DFT results

Compound  Case  Functional  Shortest C–W interatomic distance [angstrom]  Bader charge of the C solute [e]  Voronoi volume of the carbon solute atom [Å³]
interstitial C at the asymmetric 35.4° grain boundary (1 -4 1)/(-11 -4 5) (Σ27) in bcc W  site ranked 26 of 77 from the most stable by a learned potential, 0.78 solute atoms per nm²  DFT-r2SCAN  2.05  -1.50  11.1